At the HSE06 ΔSCF on r2SCAN+rVV10 geometries level, a surface Hf atom (bonded to 6 O, and to O of the adsorbate; 1.9 Å below the adsorbate-free surface's top heavy atom; one of 2 alike) beside intact adsorbed MeSO3H on hydroxylated monoclinic HfO2 (-111) facet with 2.3 terminal OH and 2.3 μ-OH groups per nm² (adsorption density 0.76 nm⁻²) (remark: its lab check passed, but had no case like this; at best metastable, as a reacted form is lower; less sure for a transition metal in a compound) shows a Hf 4f7/2 relative binding energy (substrate line set to zero) of 0.24 eV.